revPBE+D3(BJ) run on Sn₄TeS₃Se₄ (P3m1), atomically thin sheet, 1 layer thick finished: electron effective mass = 0.33 electron masses
SCAN run on Sn₂AuCoHf₂ (R3m), Pt on the Co site (Pt_{Co}), 1 out of 4 (remark: doubtful: the cells may be in different spin or electronic states, so their differences needn't come from the stated change) finished: net spin moment of the cell = 0.259 μB, largest spin moment on one atom = 0.078 μB
revPBE run on Pt₂GeSi (Pmma), (100) slab, film thickness 5.0 Å finished: density of states within about 0.2 eV of the Fermi level = 0.170 states/eV per atom
GGA-PBE run on Mg2SnZn3S3Se3 (P31m) finished: highest zone-centre vibration of the computed cell = 310.6 cm⁻¹, hole mass (harmonic mean over directions) = 1.265 m_e
GGA-PBE run on Sc4InN5 (I4/mmm) finished: formation energy = -1.4 eV per atom
GGA-PBE run on NiB (Cmcm) finished: density of states within about 0.2 eV of the Fermi level = 0.286 states/eV per atom, mean Fermi velocity = 4.543 10⁵ m/s
PET-OMAD-S (machine-learned potential) run on HgPd₃ (P6₃/mmc) finished: highest zone-centre vibration of the computed cell = 199.9 cm⁻¹
HSEsol run on CaSO₄ (Pmn2₁), neutral S vacancy (V_{S}), 24-atom host supercell (remark: doubtful) finished: computed widest gap near the Fermi level = 3.174 eV
GGA-PBEsol run on Cd4Te3S (P-43m) finished: electron effective mass = 0.06 electron masses
GGA-PBE run on RuTiSrBaO₆ (P4mm) finished: density = 6.144 g/cm³, mean distance to the nearest neighbour = 2.139 Å, lattice constant a = 3.976 Å, lattice constant c = 8.034 Å, mean distance from Sr to its 12 nearest neighbours = 2.787 Å, mean distance from Ba to its 12 nearest neighbours = 2.856 Å
GFN1-xTB (tight binding) run on GaIn₃N₄ (Pm) finished: volume = 16 Å³ per atom
r²SCAN run on GeSiCSn (P3m1) finished: density of states within about 0.2 eV of the Fermi level = 0.040 states/eV per atom